crystal	symmetry	system	method	surface energy γ [J m⁻²]
orthorhombic La₂CuO₄ (1 1 0)	-	-	r²SCAN	1.04
LiPd₂Be (3 3 1)	Fm-3m, #225	-	r²SCAN	1.55
YCo3Ga2	P6/mmm	(0001) surface	r²SCAN	1.79
Y₄As₃ (01-18)	R-3m, #166	-	r2SCAN+rVV10	0.90
Zr₃Cu₄Si₂ (20-21)	P-62m, #189	-	r²SCAN	2.01
Zr₂Co₁₇ (21-31)	R-3m, #166	-	r²SCAN	2.49
Mg₄Cd₁₁BeTe₁₆ (1 1 0)	I-42m, #121	-	r²SCAN	0.30
Pt₁₇BO₃₆ (0001)	P-3m1, #164	-	r2SCAN+rVV10	0.08
Sn₃Sb₄ (0001)	R-3m, #166	-	RPBE	0.10
CuAu-type NiPt (0 0 1)	-	-	r²SCAN	2.37
La₂C₂F (0 0 1)	C2/m, #12	-	r²SCAN	0.48
Nb₄AlC₃ MAX phase (0001)	-	-	PBEsol	2.38